Simulation summary

formula	case	functional	remark	result
surface reaction NH₃(ads) + O(ads) → NH₂(ads) + OH(ads) on Ir(111) bearing 7.8 preadsorbed O per nm²	1.03 nm² cell	harmonic transition-state theory on RPBE//rev-vdW-DF2	-	log10(k_f/s⁻¹) at 200 °C, per site at unit coverages 6.5; log10(k_f/s⁻¹) at 300 °C, per site at unit coverages 7.8; log10(k_f/s⁻¹) at 400 °C, per site at unit coverages 8.7; log10 of the site-normalized backward rate constant in s⁻¹ at unit coverages, 300 °C 13.1
F in place of one Si atom 5.4 Å below the Si-terminated C49-TiSi2(021) surface	axes a < c < b	r2SCAN+rVV10 on rescaled rev-vdW-DF2 geometries	the same calculation in rev-vdW-DF2 missed its lab check on pure metals; the real surface would probably be partly covered by its own adatoms	reaction energy for substituting F for Si, consuming HF(g) and yielding ½ H₂(g) and Si(s) 1.62 eV
clean amorphous InGaZnO₄ surface	Si atom (in Cl5Si2; bonded to 2 Cl and Si, and to O of the surface) of reacted Si2Cl6 (split into Cl5Si2 (on O and Zn) and Cl (on Ga)), coverage 0.86 per nm²	r2SCAN ΔSCF on r2SCAN+rVV10 geometries	its lab check passed, but had no case like this; one small patch, and a learned potential made the glass; other products may be lower	Si 2p3/2 core-electron binding energy (CEBE) from the adsorbate-free substrate's vacuum level on a scale anchored to one measured line 108.26 eV
amorphous 2:1:2 indium-gallium-zinc oxide	In atom (neighbours O at 2.10, 2.10, 2.19, 2.20, 2.23 and 2.31 Å; nearest metal Ga at 3.04 Å; 4.02 Å from the defect) at an O vacancy (charge +1; the missing O was bonded to 2 Ga and 1 Zn; nearest metals Ga at 1.6 Å, Ga at 1.9 Å, Zn at 2.1 Å, Zn at 3.0 Å and In at 3.2 Å)	r2SCAN meta-GGA	a learned potential made the glass; this form is never the stable one in HSE06	l = 0 component of the spin population in the atom's PAW augmentation sphere 0.001 electrons; p-electron spin moment of the atom within its PAW sphere 0.000 electrons; on-site d spin population (PAW sphere) 0.000 electrons